Computed values

## zinc-blende CdSe (F-43m, no. 216), (110) surface plane, d<sub>slab</sub> = 13.1 Å
LDA results
electron affinity: 4.62 eV
observed: CdSe (hexagonal, P63mc): electron affinity 4.95 eV

## 4H-SiC (P6<sub>3</sub>mc, no. 186), (10-10) surface plane, 5.3-Å-thick slab passivated with hydrogen
HSE06@PBE results
electron affinity: 1.52 eV

## Cu2O (Pn-3m), (111) surface, 7.3 Å film
PBE+D3 results
electron affinity: 4.23 eV
observed: Cu2O (cuprite, Pn-3m): electron affinity 3.1 eV (300 K, approximate value)

## ordered Sn<sub>0.5</sub>Si<sub>0.5</sub>O<sub>2</sub> (Cmmm, no. 65), (010) surface plane, d<sub>slab</sub> = 9.7 Å
PBE results
electron affinity: 5.55 eV

## (11-20) Sc2OSSe surface (#186), 7.1-Å-thick slab
LDA results
electron affinity: 3.55 eV

## B<sub>3</sub>NP<sub>2</sub> (Imm2, no. 44), (100) surface plane, d<sub>slab</sub> = 9.0 Å
LAK results
electron affinity: 4.37 eV

## AlTaO4, (001) film, about 10 Å thick, with Se for the outermost O
LDA results
electron affinity: 5.12 eV

## barium telluride (BaTe), (110) film, film thickness ~10 Å
PW91 results
electron affinity: 2.53 eV